Computed values

1. monoclinic Ba<sub>2</sub>VCl<sub>6</sub> (P2<sub>1</sub>/c, no. 14): Boltzmann equation in the hybrid HSE06 share of the lattice thermal conductivity that is tunnelling between modes at 300 K by the Boltzmann equation in HSE06 19.80 %, mean width of the phonons, as a share of their frequency, at 300 K by the Boltzmann equation in HSE06 5.12 %
2. monoclinic ZrO2 (P21/c): Boltzmann equation in the hybrid HSE06 share of the lattice thermal conductivity that is tunnelling between modes at 300 K by the Boltzmann equation in HSE06 4.47 %, ratio of the best direction's lattice thermal conductivity to the worst's at 300 K by the Boltzmann equation in HSE06 1.18, lattice thermal conductivity in its worst direction at 300 K by the Boltzmann equation in HSE06 9.11 W/(m K), mean width of the phonons, as a share of their frequency, at 300 K by the Boltzmann equation in HSE06 1.63 %, mean lattice thermal conductivity in HSE06 at 300 K 10.21 W/(m K) [experimental value: thermal conductivity = 7.1 W/(m K) (monoclinic, ceramic, 298 K)]
3. M'-yttrium orthotantalate: Boltzmann equation in the hybrid HSE06 share of the lattice thermal conductivity that is tunnelling between modes at 300 K by the Boltzmann equation in HSE06 6.00 %, ratio of the best direction's lattice thermal conductivity to the worst's at 300 K by the Boltzmann equation in HSE06 1.82, lattice thermal conductivity in its worst direction at 300 K by the Boltzmann equation in HSE06 3.88 W/(m K), mean width of the phonons, as a share of their frequency, at 300 K by the Boltzmann equation in HSE06 2.00 %, mean lattice thermal conductivity in HSE06 at 300 K 5.73 W/(m K)
4. orthorhombic La<sub>4</sub>PtTe<sub>3</sub> (Cmmm, no. 65): Boltzmann equation in the hybrid HSE06 share of the lattice thermal conductivity that is tunnelling between modes at 300 K by the Boltzmann equation in HSE06 6.95 %, mean width of the phonons, as a share of their frequency, at 300 K by the Boltzmann equation in HSE06 1.90 %